Simulation summary

- SrMgS2 (P4/mmm): AM05 lowest zone-center optical phonon frequency (negative if imaginary) -93.56 cm⁻¹
- rock-salt InAs (Fm-3m), -0.8% biaxial strain in the (111) plane: GFN1-xTB (tight binding) lowest zone-center optical phonon frequency (negative if imaginary) 205.3 cm⁻¹